| Compound | Symmetry | System | Functional | Remark | Result |
|---|---|---|---|---|---|
| orthorhombic La2NCl3 | No. 72 | - | r2SCAN meta-GGA | - | theoretical electronic band gap 3.77 eV |
| SrAg2 | Imma | - | anisotropic Eliashberg theory in PBEsol | - | critical temperature within the anisotropic Migdal–Eliashberg formalism 0.0 K |
| cubic Rb2LiAlH6 | No. 225 | - | r²SCAN+rVV10 | - | theoretical electronic band gap 2.88 eV |
| tetragonal TaIr | No. 123 | - | GGA-PBE | - | formation energy from the elements -0.60 eV/atom |
| monoclinic niobium dioxyfluoride | No. 9 | - | r²SCAN, of the electrons alone | - | Δn 0.403; RI 2.142 |
| rhombohedral Pb3InSe3Cl | No. 160 | - | r²SCAN with spin-orbit coupling | - | Rashba spin-orbit coupling strength at the top of the valence band in r2SCAN 1.44 eV Å; valence-band-edge valley splitting calculated with r²SCAN 0.000 meV |
| trigonal Li7PS2 | No. 156 | - | GGA-PBE | - | theoretical electronic band gap 1.58 eV |
| hexagonal HfBeB | No. 194 | - | r2SCAN meta-GGA | - | calculated density 9.78 g/cm3; decomposition energy (negative if stable) 7 meV/atom; atomization energy per atom 6.10 eV/atom; total DOS at the Fermi energy 0.32 per eV per atom |
| orthorhombic bismuth selenoiodide | No. 62 | - | r²SCAN+rVV10 | - | total (electronic + ionic) dielectric constant 35.0 |
| trigonal MgBe2N2 | No. 164 | - | r2SCAN meta-GGA | - | Fröhlich polaron mass for electrons 0.843 m_e; m_pol* (large hole polaron) 1.816 m_e; electron Fröhlich coupling constant α 1.42; large electron polaron binding energy 150.4 meV; Fröhlich coupling constant for holes 1.78; large hole polaron binding energy 189.7 meV |
| tetragonal LaBiO2Se | No. 107 | - | r2SCAN meta-GGA | - | total magnetic moment per atom 0.00 μB/atom |
| tetragonal Na7TlSe2 | No. 139 | - | r²SCAN+rVV10 | - | smallest principal plasma frequency ħω_p 0.28 eV; flat-surface absorptance averaged over the solar spectrum 61 %; quasi-static Q_LSPR (−ε1/ε2) at 633 nm 0.00; reflectance R at λ = 633 nm 23 % |
| monoclinic sodium azide | No. 12 | - | HSE06 hybrid DFT | - | theoretical electronic band gap 5.35 eV |
| trigonal Ti3N2H | No. 164 | - | r2SCAN meta-GGA | - | intraband plasma energy at the r2SCAN level 3.54 eV; r2SCAN square-wire resistivity ρ (w = 8 nm, T = 300 K) 63.7 μΩ cm; ρph(77 K) from Ziman's formula with r2SCAN 4.99 μΩ cm; phonon-limited (1/ρ)(dρ/dT) at T = 300 K from r2SCAN 0.451 % per K; Drude mean free time of electrons at 300 K from the r2SCAN functional 5.4 fs; maximum-to-minimum directional resistivity ratio 1.60 |
| LiHgB3O6 | C2/m | - | HSE06 hybrid DFT | - | theoretical electronic band gap 4.67 eV |
| Rb2Ni3Se4 | Fmmm | - | r²SCAN+rVV10, averaged at 300 K | - | avg. mh* 1.48 m_e |
| hexagonal ThBeC | No. 194 | - | r2SCAN meta-GGA | - | r2SCAN square-wire resistivity ρ (w = 8 nm, T = 300 K) 35.3 μΩ cm |
| trigonal AlGeSe | No. 164 | - | HSE06+D3 | - | total magnetic moment per atom 0.00 μB/atom |
| tetragonal TaIrGe | No. 107 | - | GGA-PBE | - | total magnetic moment per atom 0.00 μB/atom |
| orthorhombic NaVO2(OH)2 | No. 43 | - | r2SCAN meta-GGA | - | cell volume per atom 11.0 Å³/atom |
| LiSrGaN2 | P2/m | - | r²SCAN+rVV10 | - | CBM effective mass 0.25 m_e |
| LiPtIn2 | Fm-3m | - | r2SCAN meta-GGA | - | total magnetic moment per atom 0.00 μB/atom |
| hexagonal K2Pd3Bi3 | No. 187 | nonmagnetic calculation | r²SCAN+rVV10 | - | cell volume per atom 29.5 Å³/atom |
| trigonal Ba2LaNi | No. 164 | - | r2SCAN meta-GGA | - | calculated density 4.53 g/cm3; atomization energy per atom 3.26 eV/atom; total DOS at the Fermi energy 1.17 per eV per atom |
| tetragonal CsHSe | No. 129 | - | r2SCAN meta-GGA | - | cell volume per atom 29.6 Å³/atom |
| hexagonal CuSc3SiS7 | No. 173 | - | r2SCAN meta-GGA | - | total magnetic moment per atom 0.00 μB/atom |
| tetragonal InThSe | No. 129 | wavelength: 633, thickness: 10 | r2SCAN meta-GGA | - | C*ab 11; flat-surface absorptance averaged over the solar spectrum 49 %; T_vis (daylight, 10 nm thick film) 39 %; width of the spectral range with hyperbolic behavior 0.21 eV; reflectance difference between polarizations at 633 nm 8 points |
| orthorhombic tantalum dioxybromide | No. 63 | - | r2SCAN meta-GGA | - | electronic dielectric constant 5.02 |
| rhombohedral Li2IrF | No. 166 | - | r2SCAN meta-GGA | - | theoretical electronic band gap 0.00 eV |
| LaZrTaO6 | P321 | - | r2SCAN meta-GGA | without LO-TO splitting | highest phonon wavenumber at q = 0 (without LO–TO splitting) 789 cm-1 |
| hexagonal LiMgGa | No. 194 | - | r2SCAN meta-GGA | - | formation energy from the elements -0.21 eV/atom |
| tetragonal PtThO | No. 129 | - | HSE06 hybrid DFT | - | formation energy from the elements -2.48 eV/atom |